Simulation summary

When WMoCr<sub>2</sub>C<sub>2</sub> (#6) is calculated with SevenNet-l3i5 (machine-learned potential), the Voigt–Reuss–Hill shear modulus is 68.49 GPa, the Hill-averaged Young's modulus is 190.1 GPa, the Voigt-Reuss-Hill Poisson ratio ν<sub>VRH</sub> is 0.388, the polycrystalline longitudinal elastic wave velocity v<sub>l</sub> is 6.133 km/s, the shear sound speed (polycrystalline) is 2.625 km/s and the elastic-constant Debye temperature T<sub>D</sub> is 393.0 K.

When TaCo<sub>2</sub>Al<sub>3</sub> (#123) is calculated with SevenNet-0 (machine-learned potential), the Voigt–Reuss–Hill shear modulus is 49.31 GPa, the Hill-averaged Young's modulus is 136.6 GPa, the C<sub>11</sub> is 241.5 GPa, the C<sub>12</sub> is 187.3 GPa, the C<sub>13</sub> is 176.3 GPa and the C<sub>33</sub> is 227.1 GPa.

When Ag<sub>8</sub>Cd (#139) is calculated with PET-MAD-S 1.6 (machine-learned potential), the Voigt–Reuss–Hill shear modulus is 28.51 GPa, the Hill-averaged Young's modulus is 76.69 GPa, the C<sub>11</sub> is 130.3 GPa, the C<sub>12</sub> is 45.76 GPa, the C<sub>13</sub> is 71.72 GPa and the C<sub>33</sub> is 103.8 GPa.

When Ta<sub>3</sub>Ni<sub>4</sub> (#139) is calculated with MACE-MPA-0 (machine-learned potential), the Voigt–Reuss–Hill shear modulus is 72.62 GPa, the Hill-averaged Young's modulus is 190.8 GPa, the C<sub>11</sub> is 215.2 GPa, the C<sub>12</sub> is 148.5 GPa, the C<sub>13</sub> is 128.6 GPa and the C<sub>33</sub> is 304.4 GPa.

We ran PET-OMat-S (machine-learned potential) on Cr<sub>2</sub>Hf<sub>2</sub>C<sub>3</sub> (#160) and found that its Voigt–Reuss–Hill shear modulus is 75.94 GPa, its Hill-averaged Young's modulus is 202.0 GPa, its C<sub>11</sub> is 324.0 GPa, its C<sub>12</sub> is 121.3 GPa, its C<sub>13</sub> is 150.0 GPa and its C<sub>33</sub> is 294.8 GPa.

When Ca<sub>8</sub>CoNi<sub>3</sub> (#6) is calculated with PET-OMat-S (machine-learned potential), the Voigt–Reuss–Hill shear modulus is 14.09 GPa, the Hill-averaged Young's modulus is 35.37 GPa, the Voigt-Reuss-Hill Poisson ratio ν<sub>VRH</sub> is 0.256, the polycrystalline longitudinal elastic wave velocity v<sub>l</sub> is 4.009 km/s, the shear sound speed (polycrystalline) is 2.297 km/s and the elastic-constant Debye temperature T<sub>D</sub> is 247.8 K.

When Cs<sub>2</sub>PdH<sub>6</sub> (#225) (using the Rb<sub>2</sub>PdH<sub>6</sub> cell parameters) is calculated with PET-MAD-S 1.6 (machine-learned potential), the Voigt–Reuss–Hill shear modulus is 2.49 GPa, the Hill-averaged Young's modulus is 7.27 GPa, the C<sub>11</sub> is 33.27 GPa, the C<sub>12</sub> is 25.59 GPa, the C<sub>44</sub> is 1.86 GPa and the Voigt-Reuss-Hill Poisson ratio ν<sub>VRH</sub> is 0.457.

When SmCoSn (#129) is calculated with PET-OMat-S (machine-learned potential), the Voigt–Reuss–Hill shear modulus is 33.57 GPa, the Hill-averaged Young's modulus is 86.62 GPa, the C<sub>11</sub> is 133.2 GPa, the C<sub>12</sub> is 48.15 GPa, the C<sub>13</sub> is 35.82 GPa and the C<sub>33</sub> is 116.2 GPa.

When Sc<sub>2</sub>AsTe (#194) is calculated with MACE-MPA-0 (machine-learned potential), the Voigt–Reuss–Hill shear modulus is 49.05 GPa, the Hill-averaged Young's modulus is 119.5 GPa, the C<sub>11</sub> is 124.5 GPa, the C<sub>12</sub> is 34.05 GPa, the C<sub>13</sub> is 47.50 GPa and the C<sub>33</sub> is 131.1 GPa.

We ran PET-OMAD-S (machine-learned potential) on Rb<sub>2</sub>ZnGeSe<sub>4</sub> (#132) and found that its Voigt–Reuss–Hill shear modulus is 11.78 GPa, its Hill-averaged Young's modulus is 31.02 GPa, its largest normal-mode wavenumber at the simulation cell's Brillouin-zone center is 284.0 cm⁻¹, its energy relative to the ordered I-42m structure is 110.0 meV atom⁻¹, its Voigt-Reuss-Hill Poisson ratio ν<sub>VRH</sub> is 0.317 and its polycrystalline longitudinal elastic wave velocity v<sub>l</sub> is 2.980 km/s.

We ran SevenNet-0 (machine-learned potential) on SrBi<sub>2</sub>PbO<sub>6</sub> (#146) and found that its Voigt–Reuss–Hill shear modulus is 15.45 GPa, its Hill-averaged Young's modulus is 42.99 GPa, its C<sub>11</sub> is 102.1 GPa, its C<sub>12</sub> is 78.86 GPa, its C<sub>13</sub> is 42.92 GPa and its C<sub>33</sub> is 78.33 GPa.

When Co<sub>2</sub>PtAl<sub>4</sub> (#166) is calculated with MACE-MPA-0 (machine-learned potential), the Voigt–Reuss–Hill shear modulus is 86.62 GPa, the Hill-averaged Young's modulus is 221.4 GPa, the C<sub>11</sub> is 284.5 GPa, the C<sub>12</sub> is 107.6 GPa, the C<sub>13</sub> is 103.5 GPa and the C<sub>33</sub> is 298.2 GPa.

We ran PBEsol on Mn<sub>3</sub>Si (trimanganese silicide) (#194) (remark: not the ground state) and found that its Voigt–Reuss–Hill shear modulus is 63.55 GPa, its Hill-averaged Young's modulus is 172.1 GPa, its C<sub>11</sub> is 271.1 GPa, its C<sub>12</sub> is 170.8 GPa, its C<sub>13</sub> is 116.5 GPa and its C<sub>33</sub> is 425.8 GPa.

We ran PET-OMat-S (machine-learned potential) on Ti<sub>2</sub>FeIr<sub>2</sub>CuGa<sub>2</sub> (#82) and found that its Voigt–Reuss–Hill shear modulus is 70.23 GPa, its Hill-averaged Young's modulus is 186.6 GPa, its largest normal-mode wavenumber at the simulation cell's Brillouin-zone center is 311.0 cm⁻¹, its total energy minus that of the P-4m2 configuration in which 100% of pairs are unlike is 23.92 meV atom⁻¹, its Voigt-Reuss-Hill Poisson ratio ν<sub>VRH</sub> is 0.329 and its polycrystalline longitudinal elastic wave velocity v<sub>l</sub> is 4.984 km/s.

When Hg<sub>2</sub>ZnSeTe<sub>2</sub> (#156) is calculated with MACE-MPA-0 (machine-learned potential), the Voigt–Reuss–Hill shear modulus is 14.71 GPa, the Hill-averaged Young's modulus is 39.20 GPa, the C<sub>11</sub> is 61.73 GPa, the C<sub>12</sub> is 31.07 GPa, the C<sub>13</sub> is 22.92 GPa and the C<sub>33</sub> is 73.90 GPa.

When Cd<sub>4</sub>HgZnS<sub>6</sub> (#156) is calculated with PET-OMAD-S (machine-learned potential), the Voigt–Reuss–Hill shear modulus is 17.25 GPa, the Hill-averaged Young's modulus is 47.29 GPa, the C<sub>11</sub> is 82.49 GPa, the C<sub>12</sub> is 50.73 GPa, the C<sub>13</sub> is 45.51 GPa and the C<sub>33</sub> is 102.6 GPa.